Computed values

Q: What does ωB97M-V/SMD//B3LYP-D4 give for the aqueous cleavage of the Si-N bond of SiCl(OH)2-NHSiH3 (a cluster model of nitride with leftover Cl) by water (helped by NH3) (3 further explicit waters, etchant at 1 mol/L, associative path) (remark: this method missed its lab check; ωB97M-V's Si-N barriers are far below those from measured etch rates)?
A: The gas-phase ΔE$_{el}$ part of the activation Gibbs energy at 25 °C is -6.4 kJ/mol, the continuum solvation component of the Gibbs free energy barrier at 25 °C is -4.2 kJ/mol, the ΔZPVE term in ΔG‡ (25 °C) is 11.6 kJ/mol, the thermal correction to ΔH‡ at 25 °C (ZPE not included) is -7.5 kJ/mol and the -TΔS term in the Gibbs free energy barrier at 25 °C is 71.5 kJ/mol.

Q: What does ωB97M-V/SMD//B3LYP-D4 give for the cleavage of the SiF$_{2}$-Si backbond by NH$_{2}$O⁻ in water on an edge of the H-capped Si10 cage model of Si(100) (3 further explicit waters, etchant at 1 mol/L, associative path) (remark: this method missed its lab check)?
A: The gas-phase ΔE$_{el}$ part of the activation Gibbs energy at 25 °C is 31.6 kJ/mol, the continuum solvation component of the Gibbs free energy barrier at 25 °C is -2.4 kJ/mol, the ΔZPVE term in ΔG‡ (25 °C) is -0.5 kJ/mol, the thermal correction to ΔH‡ at 25 °C (ZPE not included) is -2.0 kJ/mol and the -TΔS term in the Gibbs free energy barrier at 25 °C is 4.9 kJ/mol.

Q: What does ωB97M-V/SMD//B3LYP-D4 give for the aqueous cleavage of the Ga-O bond of [Ga(OH)3-OSi(OH)3]⁻ (a cluster model of a silicate of Ga) by HF2⁻ (3 further explicit waters, etchant at 1 mol/L, a path on which the metal first binds the new group) (remark: this method missed its lab check; continuum solvation is poor at so high a charge; the metal has fewer neighbors than in many solids, so may react far more easily than its film; the metal may hold too few waters; ωB97M-V's barriers on metals are below measured ones; forms with a further bridge, which can be much lower, were left out)?
A: The gas-phase ΔE$_{el}$ part of the activation Gibbs energy at 25 °C is 53.7 kJ/mol, the continuum solvation component of the Gibbs free energy barrier at 25 °C is -4.9 kJ/mol, the ΔZPVE term in ΔG‡ (25 °C) is -8.4 kJ/mol, the thermal correction to ΔH‡ at 25 °C (ZPE not included) is 3.2 kJ/mol and the -TΔS term in the Gibbs free energy barrier at 25 °C is -7.5 kJ/mol.

Q: What does ωB97M-V/SMD//B3LYP-D4 give for the aqueous oxidation of the Si-H bond of Si(CH3)3-H (a cluster model of hydrogen-rich SiC or SiCO) by HO2⁻ (3 further explicit waters, etchant at 1 mol/L, multistep oxidation) (remark: this method missed its lab check)?
A: The gas-phase ΔE$_{el}$ part of the activation Gibbs energy at 25 °C is 54.4 kJ/mol, the continuum solvation component of the Gibbs free energy barrier at 25 °C is 18.3 kJ/mol, the ΔZPVE term in ΔG‡ (25 °C) is -8.0 kJ/mol, the thermal correction to ΔH‡ at 25 °C (ZPE not included) is 2.7 kJ/mol and the -TΔS term in the Gibbs free energy barrier at 25 °C is 44.2 kJ/mol.

Q: What does ωB97M-V/SMD//B3LYP-D4 give for the reaction of HF with Zr(OH)$_{3}$–OZr(OH)$_{3}$ (model compound for ZrO$_{2}$) that cleaves the Zr–O linkage in aqueous solution (6 further explicit waters, etchant at 1 mol/L, a path on which the metal first binds the new group) (remark: this method missed its lab check; the vibrations don't confirm a saddle; the metal has fewer neighbors than in many solids, so may react far more easily than its film; the metal may hold too few waters; ωB97M-V's barriers on metals are below measured ones; forms with a further bridge, which can be much lower, were left out)?
A: The gas-phase ΔE$_{el}$ part of the activation Gibbs energy at 25 °C is 47.0 kJ/mol, the continuum solvation component of the Gibbs free energy barrier at 25 °C is 1.3 kJ/mol, the ΔZPVE term in ΔG‡ (25 °C) is -2.0 kJ/mol, the thermal correction to ΔH‡ at 25 °C (ZPE not included) is -1.4 kJ/mol and the -TΔS term in the Gibbs free energy barrier at 25 °C is 1.5 kJ/mol.

Q: What does ωB97M-V/SMD//B3LYP-D4 give for Si-N hydrolysis at SiF$_{2}$-NH in the silicon nitride model ring SiF$_{2}$NH(SiH$_{2}$NH)$_{3}$ (aq) (3 further explicit waters, in pure water, associative path) (remark: this method missed its lab check; ωB97M-V's Si-N barriers are far below those from measured etch rates)?
A: The gas-phase ΔE$_{el}$ part of the activation Gibbs energy at 25 °C is -0.3 kJ/mol, the continuum solvation component of the Gibbs free energy barrier at 25 °C is -15.4 kJ/mol, the ΔZPVE term in ΔG‡ (25 °C) is 8.1 kJ/mol, the thermal correction to ΔH‡ at 25 °C (ZPE not included) is -0.1 kJ/mol and the -TΔS term in the Gibbs free energy barrier at 25 °C is 46.5 kJ/mol.

Task: estimate the ωB97M-V/SMD//B3LYP-D4 result for the aqueous SiF$_{3}$-OSiH$_{3}$ + HF$_{2}$⁻ reaction (Si–O cleavage, SiO$_{2}$ cluster model) (1 further explicit water, etchant at 1 mol/L, associative path) (remark: this method missed its lab check; with so few waters the barrier may be far off).
Answer: gas-phase ΔE$_{el}$ part of the activation Gibbs energy at 25 °C 36.1 kJ/mol, continuum solvation component of the Gibbs free energy barrier at 25 °C -14.1 kJ/mol, ΔZPVE term in ΔG‡ (25 °C) 0.0 kJ/mol, thermal correction to ΔH‡ at 25 °C (ZPE not included) -3.6 kJ/mol and -TΔS term in the Gibbs free energy barrier at 25 °C 9.5 kJ/mol

Task: estimate the ωB97M-V/SMD//B3LYP-D4 result for the scission of the Si-N bond of Si(NHSiH$_{3}$)(OH)$_{2}$-NHSiH$_{3}$ (a Si3N4 model cluster) by H$_{2}$PO$_{4}$⁻ in aqueous solution (3 further explicit waters, etchant at 1 mol/L, associative path) (remark: this method missed its lab check; ωB97M-V's Si-N barriers are far below those from measured etch rates).
Answer: gas-phase ΔE$_{el}$ part of the activation Gibbs energy at 25 °C -118.6 kJ/mol, continuum solvation component of the Gibbs free energy barrier at 25 °C 98.6 kJ/mol, ΔZPVE term in ΔG‡ (25 °C) 15.2 kJ/mol, thermal correction to ΔH‡ at 25 °C (ZPE not included) -3.6 kJ/mol and -TΔS term in the Gibbs free energy barrier at 25 °C 64.3 kJ/mol

Task: estimate the ωB97M-V/SMD//B3LYP-D4 result for the aqueous cleavage of the Ge-O bond of Ge(OH)-OGeOH (a cluster model of GeO) by OH⁻ (3 further explicit waters, etchant at 1 mol/L, associative path) (remark: this method missed its lab check).
Answer: gas-phase ΔE$_{el}$ part of the activation Gibbs energy at 25 °C 77.8 kJ/mol, continuum solvation component of the Gibbs free energy barrier at 25 °C 1.0 kJ/mol, ΔZPVE term in ΔG‡ (25 °C) -4.8 kJ/mol, thermal correction to ΔH‡ at 25 °C (ZPE not included) -1.2 kJ/mol and -TΔS term in the Gibbs free energy barrier at 25 °C 0.1 kJ/mol

Task: estimate the ωB97M-V/SMD//B3LYP-D4 result for the aqueous cleavage of the Si-O bond of Si(OH)3-OAs(OH)2 (a cluster model of arsenic-doped oxide) by HF with H3PO4 (3 further explicit waters, etchant at 1 mol/L, its parts already together, associative path) (remark: this method missed its lab check).
Answer: gas-phase ΔE$_{el}$ part of the activation Gibbs energy at 25 °C -121.3 kJ/mol, continuum solvation component of the Gibbs free energy barrier at 25 °C 98.3 kJ/mol, ΔZPVE term in ΔG‡ (25 °C) 11.3 kJ/mol, thermal correction to ΔH‡ at 25 °C (ZPE not included) -5.9 kJ/mol and -TΔS term in the Gibbs free energy barrier at 25 °C 69.9 kJ/mol

Task: estimate the ωB97M-V/SMD//B3LYP-D4 result for scission of the Ge–O linkage in Ge(GeH$_{3}$)(OH)$_{2}$–OGeH$_{3}$ (cluster representing the native oxide on Ge) by HF in water (3 further explicit waters, etchant at 1 mol/L, associative path) (remark: this method missed its lab check).
Answer: gas-phase ΔE$_{el}$ part of the activation Gibbs energy at 25 °C 1.6 kJ/mol, continuum solvation component of the Gibbs free energy barrier at 25 °C -6.3 kJ/mol, ΔZPVE term in ΔG‡ (25 °C) 7.3 kJ/mol, thermal correction to ΔH‡ at 25 °C (ZPE not included) 1.1 kJ/mol and -TΔS term in the Gibbs free energy barrier at 25 °C 50.8 kJ/mol

Q: What does ωB97M-V/SMD//B3LYP-D4 give for the aqueous cleavage of the In-O bond of In(OH)2(H2O)-OIn(OH)2(H2O) (a cluster model of In2O3) by water (3 further explicit waters, in pure water, hydrolysis) (remark: this method missed its lab check; the metal has fewer neighbors than in many solids, so may react far more easily than its film; the metal may hold too few waters; ωB97M-V's barriers on metals are below measured ones; forms with a further bridge, which can be much lower, were left out)?
A: The gas-phase ΔE$_{el}$ part of the activation Gibbs energy at 25 °C is 21.1 kJ/mol, the continuum solvation component of the Gibbs free energy barrier at 25 °C is 6.9 kJ/mol, the ΔZPVE term in ΔG‡ (25 °C) is 0.3 kJ/mol, the thermal correction to ΔH‡ at 25 °C (ZPE not included) is -3.6 kJ/mol and the -TΔS term in the Gibbs free energy barrier at 25 °C is 7.0 kJ/mol.

Task: estimate the ωB97M-V/SMD//B3LYP-D4 result for NH$_{3}$-assisted hydrolysis of the Si–N bond in the silicon nitride cluster model Si(NHSiH$_{3}$)(NH$_{2}$)$_{2}$-NHSiH$_{3}$ in aqueous solution (3 further explicit waters, etchant at 1 mol/L, associative path) (remark: this method missed its lab check; ωB97M-V's Si-N barriers are far below those from measured etch rates).
Answer: gas-phase ΔE$_{el}$ part of the activation Gibbs energy at 25 °C 3.9 kJ/mol, continuum solvation component of the Gibbs free energy barrier at 25 °C -1.3 kJ/mol, ΔZPVE term in ΔG‡ (25 °C) 7.8 kJ/mol, thermal correction to ΔH‡ at 25 °C (ZPE not included) -4.6 kJ/mol and -TΔS term in the Gibbs free energy barrier at 25 °C 64.0 kJ/mol

Task: estimate the ωB97M-V/SMD//B3LYP-D4 result for the SiH$_{3}$-SiH$_{3}$ silicon cluster model with its Si-Si bond oxidized by H$_{2}$O$_{2}$ in aqueous solution (4 further explicit waters, etchant at 1 mol/L, multistep oxidation) (remark: this method missed its lab check).
Answer: gas-phase ΔE$_{el}$ part of the activation Gibbs energy at 25 °C 108.6 kJ/mol, continuum solvation component of the Gibbs free energy barrier at 25 °C -23.2 kJ/mol, ΔZPVE term in ΔG‡ (25 °C) -3.9 kJ/mol, thermal correction to ΔH‡ at 25 °C (ZPE not included) 0.5 kJ/mol and -TΔS term in the Gibbs free energy barrier at 25 °C 44.9 kJ/mol

Q: What does ωB97M-V/SMD//B3LYP-D4 give for the aqueous Hf(OH)F$_{2}$-OHf(OH)$_{3}$ + HF$_{2}$⁻ reaction (Hf–O cleavage, HfO$_{2}$ cluster model) (3 further explicit waters, etchant at 1 mol/L, a path on which the metal first binds the new group) (remark: this method missed its lab check; the metal has fewer neighbors than in many solids, so may react far more easily than its film; the metal may hold too few waters; ωB97M-V's barriers on metals are below measured ones; forms with a further bridge, which can be much lower, were left out)?
A: The gas-phase ΔE$_{el}$ part of the activation Gibbs energy at 25 °C is 57.8 kJ/mol, the continuum solvation component of the Gibbs free energy barrier at 25 °C is -4.7 kJ/mol, the ΔZPVE term in ΔG‡ (25 °C) is 0.0 kJ/mol, the thermal correction to ΔH‡ at 25 °C (ZPE not included) is -3.3 kJ/mol and the -TΔS term in the Gibbs free energy barrier at 25 °C is 8.8 kJ/mol.

Q: What does ωB97M-V/SMD//B3LYP-D4 give for the cleavage of the Si-N bond of SiF$_{3}$-N(SiH$_{3}$)$_{2}$, a silicon nitride model cluster, by H₂O with acetic acid assistance in water (3 further explicit waters, etchant at 1 mol/L, associative path) (remark: this method missed its lab check; ωB97M-V's Si-N barriers are far below those from measured etch rates)?
A: The gas-phase ΔE$_{el}$ part of the activation Gibbs energy at 25 °C is -19.1 kJ/mol, the continuum solvation component of the Gibbs free energy barrier at 25 °C is -14.0 kJ/mol, the ΔZPVE term in ΔG‡ (25 °C) is 9.2 kJ/mol, the thermal correction to ΔH‡ at 25 °C (ZPE not included) is -1.2 kJ/mol and the -TΔS term in the Gibbs free energy barrier at 25 °C is 60.0 kJ/mol.

Task: estimate the ωB97M-V/SMD//B3LYP-D4 result for aqueous-phase oxidation of the Ge-Ge bond of Ge(GeH$_{3}$)$_{2}$(OH)-GeH$_{3}$ (Ge cluster model) by H$_{2}$O$_{2}$ + HF (3 further explicit waters, etchant at 1 mol/L, its parts already together, multistep oxidation) (remark: this method missed its lab check; ωB97M-V's barriers for Ge and SiGe are far above those from measured etch rates).
Answer: gas-phase ΔE$_{el}$ part of the activation Gibbs energy at 25 °C 173.3 kJ/mol, continuum solvation component of the Gibbs free energy barrier at 25 °C -77.7 kJ/mol, ΔZPVE term in ΔG‡ (25 °C) -5.5 kJ/mol, thermal correction to ΔH‡ at 25 °C (ZPE not included) 6.6 kJ/mol and -TΔS term in the Gibbs free energy barrier at 25 °C 40.4 kJ/mol

Q: What does ωB97M-V/SMD//B3LYP-D4 give for the wet-etch step in which HF and H$_{3}$O⁺ in water jointly break the Si-O bond of the SiGe cluster model Si(GeH$_{3}$)$_{3}$-OH (3 further explicit waters, etchant at 1 mol/L, its parts already together, associative path) (remark: this method missed its lab check; rough, as its top isn't a saddle)?
A: The gas-phase ΔE$_{el}$ part of the activation Gibbs energy at 25 °C is -2.0 kJ/mol, the continuum solvation component of the Gibbs free energy barrier at 25 °C is -16.9 kJ/mol, the ΔZPVE term in ΔG‡ (25 °C) is 9.5 kJ/mol, the thermal correction to ΔH‡ at 25 °C (ZPE not included) is 7.1 kJ/mol and the -TΔS term in the Gibbs free energy barrier at 25 °C is 41.8 kJ/mol.

Task: estimate the ωB97M-V/SMD//B3LYP-D4 result for aqueous Si–Si bond cleavage in SiH(SiH$_{3}$)F-SiH$_{3}$ (a cluster model of silicon) by H2O with the assistance of NH$_{3}$ (3 further explicit waters, etchant at 1 mol/L, associative path) (remark: this method missed its lab check).
Answer: gas-phase ΔE$_{el}$ part of the activation Gibbs energy at 25 °C 49.0 kJ/mol, continuum solvation component of the Gibbs free energy barrier at 25 °C -59.2 kJ/mol, ΔZPVE term in ΔG‡ (25 °C) 6.0 kJ/mol, thermal correction to ΔH‡ at 25 °C (ZPE not included) 0.2 kJ/mol and -TΔS term in the Gibbs free energy barrier at 25 °C 51.7 kJ/mol

Q: What does ωB97M-V/SMD//B3LYP-D4 give for hydrolysis of the Si–N bond in the silicon nitride cluster model Si(NH$_{2}$)$_{3}$-NH$_{2}$ by water in aqueous solution (1 further explicit water, in pure water, associative path) (remark: this method missed its lab check; ωB97M-V's Si-N barriers are far below those from measured etch rates)?
A: The gas-phase ΔE$_{el}$ part of the activation Gibbs energy at 25 °C is 58.2 kJ/mol, the continuum solvation component of the Gibbs free energy barrier at 25 °C is -13.9 kJ/mol, the ΔZPVE term in ΔG‡ (25 °C) is 6.5 kJ/mol, the thermal correction to ΔH‡ at 25 °C (ZPE not included) is -4.6 kJ/mol and the -TΔS term in the Gibbs free energy barrier at 25 °C is 43.5 kJ/mol.

Q: What does ωB97M-V/SMD//B3LYP-D4 give for the reaction of H$_{3}$PO$_{4}$ with Si(OH)$_{2}$F–OSiH$_{3}$ (model compound for SiO$_{2}$) that cleaves the Si–O linkage in aqueous solution (4 further explicit waters, etchant at 1 mol/L, associative path) (remark: this method missed its lab check)?
A: The gas-phase ΔE$_{el}$ part of the activation Gibbs energy at 25 °C is -34.2 kJ/mol, the continuum solvation component of the Gibbs free energy barrier at 25 °C is 27.4 kJ/mol, the ΔZPVE term in ΔG‡ (25 °C) is 10.8 kJ/mol, the thermal correction to ΔH‡ at 25 °C (ZPE not included) is -3.7 kJ/mol and the -TΔS term in the Gibbs free energy barrier at 25 °C is 63.4 kJ/mol.

Task: estimate the ωB97M-V/SMD//B3LYP-D4 result for the reaction of H$_{3}$PO$_{4}$ with TaO(OH)$_{2}$–OTaO(OH)$_{2}$ (model compound for Ta$_{2}$O$_{5}$) that cleaves the Ta–O linkage in aqueous solution (no further explicit waters, etchant at 1 mol/L, a path on which the metal first binds the new group) (remark: this method missed its lab check; the metal has fewer neighbors than in many solids, so may react far more easily than its film; the metal may hold too few waters; ωB97M-V's barriers on metals are below measured ones; forms with a further bridge, which can be much lower, were left out).
Answer: gas-phase ΔE$_{el}$ part of the activation Gibbs energy at 25 °C 66.6 kJ/mol, continuum solvation component of the Gibbs free energy barrier at 25 °C -6.3 kJ/mol, ΔZPVE term in ΔG‡ (25 °C) -0.2 kJ/mol, thermal correction to ΔH‡ at 25 °C (ZPE not included) -4.7 kJ/mol and -TΔS term in the Gibbs free energy barrier at 25 °C 9.5 kJ/mol

Task: estimate the ωB97M-V/SMD//B3LYP-D4 result for H$_{2}$F$_{3}$⁻-induced Si–O bond scission in Si(OSiH$_{3}$)(CH$_{3}$)$_{2}$–OSiH$_{3}$ (low-k OSG cluster model) in aqueous solution (3 further explicit waters, etchant at 1 mol/L, associative path) (remark: this method missed its lab check; a lower path may exist).
Answer: gas-phase ΔE$_{el}$ part of the activation Gibbs energy at 25 °C -14.1 kJ/mol, continuum solvation component of the Gibbs free energy barrier at 25 °C 22.5 kJ/mol, ΔZPVE term in ΔG‡ (25 °C) 5.0 kJ/mol, thermal correction to ΔH‡ at 25 °C (ZPE not included) 3.5 kJ/mol and -TΔS term in the Gibbs free energy barrier at 25 °C 50.8 kJ/mol

Q: What does ωB97M-V/SMD//B3LYP-D4 give for Ti-N cleavage by aqueous OH⁻ etchant on surface-oxidized Ti nitride (surface cluster model TiF$_{3}$-NH$_{2}$) (3 further explicit waters, etchant at 1 mol/L, hydrolysis) (remark: this method missed its lab check; the metal has fewer neighbors than in many solids, so may react far more easily than its film; the metal may hold too few waters; ωB97M-V's barriers on metals are below measured ones)?
A: The gas-phase ΔE$_{el}$ part of the activation Gibbs energy at 25 °C is 57.9 kJ/mol, the continuum solvation component of the Gibbs free energy barrier at 25 °C is -26.3 kJ/mol, the ΔZPVE term in ΔG‡ (25 °C) is -4.1 kJ/mol, the thermal correction to ΔH‡ at 25 °C (ZPE not included) is -1.1 kJ/mol and the -TΔS term in the Gibbs free energy barrier at 25 °C is 2.7 kJ/mol.

Q: What does ωB97M-V/SMD//B3LYP-D4 give for Ge–Si bond scission in aqueous Ge(OH)$_{3}$-SiH$_{3}$, a molecular model of SiGe, by H2O with the aid of NH$_{3}$ (3 further explicit waters, etchant at 1 mol/L, associative path) (remark: this method missed its lab check; ωB97M-V's barriers for Ge and SiGe are far above those from measured etch rates)?
A: The gas-phase ΔE$_{el}$ part of the activation Gibbs energy at 25 °C is 73.9 kJ/mol, the continuum solvation component of the Gibbs free energy barrier at 25 °C is -14.4 kJ/mol, the ΔZPVE term in ΔG‡ (25 °C) is 7.4 kJ/mol, the thermal correction to ΔH‡ at 25 °C (ZPE not included) is -1.3 kJ/mol and the -TΔS term in the Gibbs free energy barrier at 25 °C is 55.2 kJ/mol.

Task: estimate the ωB97M-V/SMD//B3LYP-D4 result for the reaction TaO(OH)$_{2}$-OTaO(OH)$_{2}$ + CH3COOH (aq, Ta-O cleavage, Ta$_{2}$O$_{5}$ cluster model) (3 further explicit waters, etchant at 1 mol/L, a path on which the metal first binds the new group) (remark: this method missed its lab check; the metal has fewer neighbors than in many solids, so may react far more easily than its film; the metal may hold too few waters; ωB97M-V's barriers on metals are below measured ones; forms with a further bridge, which can be much lower, were left out).
Answer: gas-phase ΔE$_{el}$ part of the activation Gibbs energy at 25 °C 34.2 kJ/mol, continuum solvation component of the Gibbs free energy barrier at 25 °C 16.4 kJ/mol, ΔZPVE term in ΔG‡ (25 °C) 1.2 kJ/mol, thermal correction to ΔH‡ at 25 °C (ZPE not included) -2.5 kJ/mol and -TΔS term in the Gibbs free energy barrier at 25 °C 4.1 kJ/mol

Q: What does ωB97M-V/SMD//B3LYP-D4 give for the aqueous In(OH)$_{2}$(H$_{2}$O)-OIn(OH)$_{2}$(H$_{2}$O) + H$_{2}$O$_{2}$ reaction (In–O cleaved, etchant O–O bond preserved, In$_{2}$O$_{3}$ cluster model) (3 further explicit waters, etchant at 1 mol/L, a path on which the metal first binds the new group) (remark: this method missed its lab check; the metal has fewer neighbors than in many solids, so may react far more easily than its film; the metal may hold too few waters; ωB97M-V's barriers on metals are below measured ones; forms with a further bridge, which can be much lower, were left out)?
A: The gas-phase ΔE$_{el}$ part of the activation Gibbs energy at 25 °C is 28.0 kJ/mol, the continuum solvation component of the Gibbs free energy barrier at 25 °C is 2.4 kJ/mol, the ΔZPVE term in ΔG‡ (25 °C) is 3.6 kJ/mol, the thermal correction to ΔH‡ at 25 °C (ZPE not included) is -3.7 kJ/mol and the -TΔS term in the Gibbs free energy barrier at 25 °C is 8.1 kJ/mol.

Task: estimate the ωB97M-V/SMD//B3LYP-D4 result for aqueous-phase oxidation of the Ge-Ge bond of Ge(GeH$_{3}$)$_{2}$(OH)-GeH$_{3}$ (Ge cluster model) by H$_{2}$O$_{2}$ + HCl (3 further explicit waters, etchant at 1 mol/L, its parts already together, one-step oxidation) (remark: this method missed its lab check; ωB97M-V's barriers for Ge and SiGe are far above those from measured etch rates).
Answer: gas-phase ΔE$_{el}$ part of the activation Gibbs energy at 25 °C 40.2 kJ/mol, continuum solvation component of the Gibbs free energy barrier at 25 °C 28.0 kJ/mol, ΔZPVE term in ΔG‡ (25 °C) 1.7 kJ/mol, thermal correction to ΔH‡ at 25 °C (ZPE not included) -0.6 kJ/mol and -TΔS term in the Gibbs free energy barrier at 25 °C 58.9 kJ/mol

Task: estimate the ωB97M-V/SMD//B3LYP-D4 result for the reaction of HF with ScCl$_{2}$(H$_{2}$O)–NHSc(OH)$_{2}$(H$_{2}$O) (model compound for ScN) that cleaves the Sc–N linkage in aqueous solution (3 further explicit waters, etchant at 1 mol/L, a path on which the metal first binds the new group) (remark: this method missed its lab check; the metal has fewer neighbors than in many solids, so may react far more easily than its film; the metal may hold too few waters; ωB97M-V's barriers on metals are below measured ones; forms with a further bridge, which can be much lower, were left out).
Answer: gas-phase ΔE$_{el}$ part of the activation Gibbs energy at 25 °C 120.4 kJ/mol, continuum solvation component of the Gibbs free energy barrier at 25 °C -51.5 kJ/mol, ΔZPVE term in ΔG‡ (25 °C) -4.9 kJ/mol, thermal correction to ΔH‡ at 25 °C (ZPE not included) -6.3 kJ/mol and -TΔS term in the Gibbs free energy barrier at 25 °C 14.2 kJ/mol

Task: estimate the ωB97M-V/SMD//B3LYP-D4 result for the aqueous cleavage of the Ge-O bond of Ge(OH)3-OH by H2O2 (keeping its O-O bond) (3 further explicit waters, etchant at 1 mol/L, associative path) (remark: this method missed its lab check).
Answer: gas-phase ΔE$_{el}$ part of the activation Gibbs energy at 25 °C -82.0 kJ/mol, continuum solvation component of the Gibbs free energy barrier at 25 °C 69.7 kJ/mol, ΔZPVE term in ΔG‡ (25 °C) 10.2 kJ/mol and thermal correction to ΔH‡ at 25 °C (ZPE not included) -5.1 kJ/mol

Task: estimate the ωB97M-V/SMD//B3LYP-D4 result for the aqueous-phase reaction in which the ClO⁻ anion oxidizes the Si-H bond of a Si(SiH$_{3}$)F$_{2}$-H cluster used to model silicon (3 further explicit waters, etchant at 1 mol/L, multistep oxidation) (remark: this method missed its lab check; only the oxidant's O transfer was searched, and its Cl transfer may be much faster).
Answer: gas-phase ΔE$_{el}$ part of the activation Gibbs energy at 25 °C 64.6 kJ/mol, continuum solvation component of the Gibbs free energy barrier at 25 °C -2.0 kJ/mol, ΔZPVE term in ΔG‡ (25 °C) -6.1 kJ/mol, thermal correction to ΔH‡ at 25 °C (ZPE not included) -0.3 kJ/mol and -TΔS term in the Gibbs free energy barrier at 25 °C 0.6 kJ/mol

Q: What does ωB97M-V/SMD//B3LYP-D4 give for the aqueous oxidation of the Si-H bond of Si(OH)-H on an edge of a ten-atom cage cut from silicon and capped with H, as on a (100) face (a cluster model of silicon) by H2O2 with F⁻ (3 further explicit waters, etchant at 1 mol/L, its parts already together, multistep oxidation) (remark: this method missed its lab check)?
A: The gas-phase ΔE$_{el}$ part of the activation Gibbs energy at 25 °C is -51.6 kJ/mol, the continuum solvation component of the Gibbs free energy barrier at 25 °C is 95.8 kJ/mol, the ΔZPVE term in ΔG‡ (25 °C) is -4.8 kJ/mol, the thermal correction to ΔH‡ at 25 °C (ZPE not included) is 1.2 kJ/mol and the -TΔS term in the Gibbs free energy barrier at 25 °C is 52.8 kJ/mol.